| compound | space group | case | functional | remark | result |
|---|---|---|---|---|---|
| isolated system of one neutral aluminum atom and one neutral cobalt atom | - | lowest-lying state found, central collision (b = 0), energy in the centre-of-mass frame | scalar-relativistic CCSD(T) | not checked against measurements | distance of closest approach (at 3 eV) 1.571 Å; distance of closest approach (at 10 eV) 1.361 Å; distance of closest approach (at 100 eV) 0.876 Å; distance of closest approach (at 300 eV) 0.660 Å; distance of closest approach (at 1000 eV) 0.4422 Å; distance of closest approach (at 3000 eV) 0.2927 Å |
| the gas-phase reaction Zn(tBu)2 → Zn(tBu) + tBu | - | - | a collision-limit estimate on r2SCAN-D4//PBE0-D3(BJ) | not checked against measurements | log10 of an upper bound on the high-pressure rate constant in s⁻¹ (200 °C) -2.1; log10 of an upper bound on the high-pressure rate constant in s⁻¹ (300 °C) 1.8; log10 of an upper bound on the high-pressure rate constant in s⁻¹ (400 °C) 4.6 |
| Ta(NH2)Cl3* dissociation into TaCl3* + NH2* on the nitrogen-terminated (10-11) surface of ε-TaN | - | - | harmonic transition-state theory on optB88-vdW//rev-vdW-DF2 | the same calculation in rev-vdW-DF2 missed its lab check on barriers | log10 of the forward rate constant in s⁻¹ (200 °C) 8.3; log10 of the forward rate constant in s⁻¹ (300 °C) 9.1; log10 of the forward rate constant in s⁻¹ (400 °C) 9.8; log10 of the backward rate constant in s⁻¹ (300 °C, per site at unit coverages) 4.6 |
| adsorbed cyclo-C(CF3)CHC(CF3)OSiO on the (111) surface of rhodium | - | - | rev-vdW-DF2 | - | shortest bond from adsorbate C to surface Rh 2.13 Å; shortest bond from adsorbate O to surface Rh 2.28 Å; shortest bond from adsorbate Si to surface Rh 2.28 Å; longest F-C bond length within the adsorbate 1.37 Å; longest C-C bond length within the adsorbate 1.54 Å; longest C-O bond length within the adsorbate 1.45 Å |
| hydroxylated m-HfO2(-111) (2.3 terminal OH nm⁻², 2.3 bridging OH nm⁻²) | - | reaction O-H* + Hf(NEt2)4 → O-Hf(NEt2)3* + HNEt2 (first ligand exchange), A = 1.31 nm² per surface cell | r2SCAN+rVV10 | not checked against measurements | adsorption energy before reaction (negative if bound) -2.07 eV; reaction energy (from the separated reactants to the separated products) -2.61 eV; reaction energy (from the separated reactants to the separated products, at the best site found) -3.01 eV; reaction energy (from the separated reactants to the adsorbed products, before desorption) -2.27 eV |
| gas-phase dissociative electron attachment e⁻ + SiH3(Me-amd) → SiH3⁻ + Me-amd | - | Me-amd: N,N'-dimethylacetamidinato | ωB97M-V//ωB97X-D3(BJ) | not checked against measurements | thermochemical threshold energy at 0 K 2.50 eV |
| one Co atom adsorbed on 4% biaxially tensile-strained free-standing pristine monolayer h-BN | - | at the first-order saddle point of the penetration path | r2SCAN+rVV10 | - | deformation energy of the sheet 6.97 eV |
| alpha-quartz SiO2 | - | Mg–Sn complex (Mg_Si–Sn_Si), total magnetic moment 1 μB for q = -1 and 0 μB for q = -2, metastable configuration at q = -2 | HISS | such barriers missed their lab check, and real ones can be far lower | Marcus capture barrier (electron capture at charge -1) 1.76 eV; Marcus capture barrier (hole capture at charge -2) 0.92 eV |
| elementary step CH2NC* + * → CHNC* + H* on Ni(111) | - | - | RPBE//rev-vdW-DF2 | - | activation barrier from the adsorbed reactant 1.15 eV |
| layered hexagonal Al0.75Sc0.25N alloyed with Ga (16.7% of the cation sublattice), flat layers imposed | - | pinned to the wurtzite polymorph's (0001) surface mesh, biaxial in-plane strain of -2%, cation disorder from a single Al28Sc12Ga8N48 SQS | r2SCAN+rVV10 | not checked against measurements | lattice constant a 3.163 Å; lattice constant c 4.692 Å |
| intermetallic LiPd | P-6m2 | structure optimized with r2SCAN | PBEsol + Boltzmann transport with a constant mean free path | not checked against measurements | transverse orbital magnetoresistance Δρ/ρ (averaged over three axes, with field times mean free path at 100 T nm) 0.52 %; transverse orbital magnetoresistance Δρ/ρ (averaged over three axes, with field times mean free path at 1000 T nm) 13 %; longitudinal orbital magnetoresistance Δρ/ρ (averaged over three axes, with field times mean free path at 100 T nm) 0.009 %; longitudinal orbital magnetoresistance Δρ/ρ (averaged over three axes, with field times mean free path at 1000 T nm) 0.29 % |
| t-phase Hf0.5Zr0.5O2 (P42/nmc) with 3.12% Ba (cation-site basis) and 1.56% compensating O vacancies (O-site basis) | - | epitaxially strained to the (111) plane of the polar phase at -3% biaxial strain, in its own lowest-energy orientation, single Zr16Hf15BaO63 SQS | r2SCAN+rVV10 | not checked against measurements; the tetragonal cell is distorted, and is tetragonal only on average | mean optical permittivity 4.74 |
| gas-phase reaction SeMe(NH2) → SeMe + NH2 | - | - | ωB97M(2)//PBE0-D3(BJ) | not checked against measurements | bond dissociation enthalpy at 298 K 246.2 kJ/mol |
| isolated system of one neutral boron atom and one neutral potassium atom | - | lowest electronic state found, relative to the separated-atom limit | scalar-relativistic Hartree-Fock | not checked against measurements | interaction energy (0.3 Å apart) 1000.4 eV; interaction energy (0.35 Å apart) 696.3 eV; interaction energy (0.4 Å apart) 502.2 eV; interaction energy (0.45 Å apart) 375.2 eV; interaction energy (0.5 Å apart) 289.5 eV; interaction energy (0.6 Å apart) 184.3 eV |
| a free-standing (101) film of 12 cation layers cut from polar orthorhombic (Pca21) ZrO2 | - | polar axis c, with 1 × (OH⁻ added on the positive face and H⁺ added on the negative face) per 37 Å² cell | one-shot HSE06 on r2SCAN+rVV10 orbitals and geometries | not checked against measurements | surface energy (mean of both faces, relative to the crystal and free H2O at 0 K) 1.16 J/m2; energy relative to the bulk monoclinic (P21/c) phase and free H2O at 0 K 285.7 meV per cation; energy of the crystal that it was cut from relative to the bulk monoclinic (P21/c) phase 62.4 meV per cation |
| gas-phase dissociative electron attachment e⁻ + Mo(NtBu)2Br2 → Mo(NtBu)Br2 + NtBu⁻ | - | - | PBE0-D3(BJ)//ωB97X-D3(BJ) | not checked against measurements; the double hybrid and the other functionals disagree | thermochemical threshold energy at 0 K 4.10 eV |
| the reaction MoF5* → MoF4* + F* on Si-terminated Mo3Si(110) | - | - | harmonic transition-state theory on RPBE//rev-vdW-DF2 | a bond is so stretched that an adsorbate may be little more than its pieces; further bonds break past the saddle | log10 of the backward rate constant in s⁻¹ (300 °C, per site at unit coverages) 2.5 |
| the aqueous oxidation of the Ga-As bond of Ga(OH)2(H2O)-AsH2 (a cluster model of GaAs) by HO2⁻ | - | 3 further explicit waters, etchant at 1 mol/L, multistep oxidation | ωB97M-V/SMD//B3LYP-D4 | this method missed its lab check; probably too high, as this functional overestimates saddles with a long O-O bond; includes the metal's uptake of water; the metal may hold too few waters | Gibbs energy of the first transition state relative to the separated reactants (As-O forms, O-O breaks and 2 H transfers, 25 °C) 61.4 kJ/mol |
| gas-phase reaction SnCl2(NCMe) → SnCl2 + MeCN | - | NCMe: acetonitrile | a collision-limit estimate on r2SCAN-D4//PBE0-D3(BJ) | not checked against measurements | log10 of an upper bound on the high-pressure rate constant in s⁻¹ (200 °C) 10.0; log10 of an upper bound on the high-pressure rate constant in s⁻¹ (300 °C) 11.2; log10 of an upper bound on the high-pressure rate constant in s⁻¹ (400 °C) 12.0 |
| ClF3 on mixed F/NH-terminated β-Si3N4(0001), 6.0 F and 6.0 NH per nm² | - | molecular adsorption, coverage 0.67 nm⁻² | HSE06-D3//r2SCAN+rVV10 | not checked against measurements | adsorption energy (negative if bound) -0.32 eV |
| the reaction CH2C(C)C(CH3)CO* → CHC(C)C(CH3)CO* + H* on Ru(10-15) | - | - | rev-vdW-DF2 | not checked against measurements | reaction energy (each species adsorbed separately) 0.23 eV |
| HfO2:Ca (Pca2₁, 3.12% cation-site substitution, 1.56% of O sites vacant for charge balance) | - | (111) thin film, in-plane biaxial strain -3%, one Hf31CaO63 quasirandom supercell, homogeneous ferroelectric switching along the Pbcm path in which O²⁻ penetrates the cation planes | r2SCAN+rVV10 | - | mean travel of the anions relative to the cations 0.651 Å; effective charge of an anion over its travel -2.02 e |
| rutile TiO2 | - | B at the O position | r2SCAN with HSE06 band edges + a polaron self-interaction correction | an unsure finite-size correction; the host's gap is unsure | transition level above valence band (+5/+4) 3.28 eV; transition level below conduction band (+5/+4) 0.10 eV |
| isolated system of one neutral niobium atom and one neutral mercury atom | - | lowest of the calculated electronic states | scalar-relativistic r2SCAN | - | highest occupied orbital energy (1.4 Å apart) -4.45 eV; highest occupied orbital energy (1.5 Å apart) -4.40 eV; highest occupied orbital energy (1.6 Å apart) -4.33 eV; highest occupied orbital energy (1.8 Å apart) -4.13 eV; highest occupied orbital energy (2 Å apart) -3.79 eV; highest occupied orbital energy (2.2 Å apart) -3.63 eV |